First-principles data

According to HISS, tetragonal Mo2Al3 (No. 139) (ε_biax = +1.2% in the (001) plane) has a V/N of 15.3 Å³ per atom.
At the SevenNet-l3i5 (machine-learned potential) level, L12 Pt3Ge shows a V/N of 15.6 Å³ per atom.
According to HSE, monoclinic In2Ga3P4As (No. 8) (under 6 GPa pressure) has a V/N of 21.3 Å³ per atom.
At the GGA-PBEsol level, hexagonal RuGe (No. 194) (NiAs-type before relaxation) shows a V/N of 15.2 Å³ per atom.
According to GGA-PBEsol, Nb2TaAu2 (I4/mmm) has a V/N of 17.3 Å³ per atom.
At the PET-OMAD-S (machine-learned potential) level, tetragonal Zr4RuN4 (No. 87) shows a V/N of 12.4 Å³ per atom.
At the PET-OMat-S (machine-learned potential) level, tetragonal Ta2Sn (No. 139) shows a V/N of 19.3 Å³ per atom.
According to HSE06+D3, monoclinic LiYI4 (No. 10) has a V/N of 38.3 Å³ per atom.
At the DFT-LDA level, orthorhombic ordered GeSe0.5S1.5 (No. 26) shows a V/N of 19.2 Å³ per atom.
According to r2SCANh, LuSiO (R-3m) has a V/N of 16.3 Å³ per atom.
According to r²SCAN, tetragonal Ti4TaGe5 (No. 123) has a V/N of 15.9 Å³ per atom.
According to GGA-PBEsol, tetragonal YTi2N3 (No. 139) (ε_biax = -1% in the (001) plane) has a V/N of 10.8 Å³ per atom.